{"formula": "In0.3125Ga0.6875As0.0625Sb0.9375/In0.1875Al0.625Ga0.1875As0.25Sb0.75 heterostructure, strained to GaSb (001)", "xc": "HSE06+SOC", "electron barrier from the first layer into the second [eV]": 0.497, "hole barrier from the first layer into the second [eV]": 0.468, "computed first layer's gap [eV]": 0.311, "computed second layer's gap [eV]": 1.28}
{"formula": "Pm-3m TbHg(110) on F-43m AlP(110)", "xc": "r2SCAN+rVV10", "shortest distance across [Å]": 2.88, "interface dipole [eV]": -0.940}